DFT results

According to r2SCAN+rVV10, the tetragonal polymorph of HfO2 (P42/nmc) with 6.25% of its cation sites taken by Al and 6.25% by P (cell and ions relaxed to zero stress, single Hf28Al2P2O64 SQS cell) (remark: this method missed its lab check; the tetragonal cell is distorted, and is tetragonal only on average) has an energy above the monoclinic phase of -41.3 meV per formula unit.
According to RPBE on r2SCAN geometries, Co migration by the vacancy mechanism in IrSi in Pnma (on Si's site, paired with a vacancy of Si, axes b < a < c) (remark: the same calculation in r2SCAN missed its lab check; an upper bound) has an activation energy of diffusion at a fixed vacancy concentration of 0.36 eV.
At the ωB97M-V/SMD//B3LYP-D4 level, the fourth transition state in the aqueous cleavage of the Si-N bond of Si(OSiH3)2(NH2)-NHSiH3 (a cluster model of silicon oxynitride) by water (helped by NH3) (3 further explicit waters, etchant at 1 mol/L, associative path; at this point: H transfer) shows a Wiberg bond index of the Si–N bond to the leaving group of 0.51, a central Si atomic charge (IAO) of 1.79 e and an intrinsic atomic orbital (IAO) charge of the departing nitrogen of -1.06 e.
According to PBEsol on HSE06 geometries, a pair made of an arsenic dopant on a nitrogen site and a fluorine interstitial in wurtzite GaN (charge 0, spin 1/2, about Cs symmetry, nucleus: Ga with 4 N at 1.97 to 2.01 Å and 1 F at 2.04 Å, 3.79 Å from the atom with the most spin, mean of 2 alike) (remark: this charge is never the stable one; the isotropic part lacks core polarization) has an isotropic hyperfine parameter a(⁶⁹Ga) of -10.0 MHz and an axial hyperfine coupling constant b of ⁶⁹Ga (with A∥ = a + 2b) of 0.48 MHz.